First-principles data

Compound  Space group  System  Method  Computed band-gap energy [eV]  measured
Ag₆ZnSi  Pmm2  (001) biaxial strain, ε = +1.5%  r2SCAN  0.00  -
Ba₂TiSnO₆  Amm2  -  PBEsol  2.12  -
ordered Ga₀.₄Al₀.₆Sb₀.₂As₀.₈  I4̄m2  -  r2SCAN  1.33  -
ordered Ta₁.₅Nb₀.₅O₅  Pmm2  uniaxial strain ε = +4.5% along [001]  PBEsol  1.79  -
NiSb  F4̄3m  -  AM05  0.00  -
24R-SiC  R3m  at 1.5 GPa  r2SCAN  2.09  SiC (24R, R3m) at ambient pressure: band gap 2.73 eV (8 K, exciton energy gap)
Nb₄CN₃  P3̄m1  (112̄0) biaxial strain, ε = -1.6%  PBEsol  0.00  -
ordered Sr₀.₅Ca₀.₅Cd₂Bi₂  P2/m  (001) biaxial strain, ε = +3%  PBE+D3(BJ)  0.00  -